Computed values

diamond cubic silicon, In at a substitutional site neighboring B at a substitutional site (InSi–BSi), charge -1, spin 1/2, about C3v symmetry, nucleus: Si with 3 Si at 2.32 to 2.35 Å and 1 In at 2.56 Å, 4.19 Å from the atom with the most spin, mean of 3 alike by HSE06 (remark: the isotropic part lacks core polarization) -> weakest principal silicon-29 hyperfine coupling -0.08 MHz, intermediate-magnitude principal value of the ²⁹Si hyperfine tensor 0.48 MHz, ²⁹Si HF tensor principal value Aii (largest in magnitude) -8.91 MHz
4H-SiC [P63mc], interstitial O next to interstitial O, 4H polytype, charge -1, spin 1/2, about C1 symmetry, nucleus: Si with 2 O at 1.63 to 1.75 Å and 3 C at 1.87 to 1.95 Å, 1.95 Å from the atom with the most spin by HSE06 (remark: this charge is never the stable one; the isotropic part lacks core polarization) -> weakest principal silicon-29 hyperfine coupling 7.91 MHz, intermediate-magnitude principal value of the ²⁹Si hyperfine tensor 20.9 MHz, ²⁹Si HF tensor principal value Aii (largest in magnitude) 21.5 MHz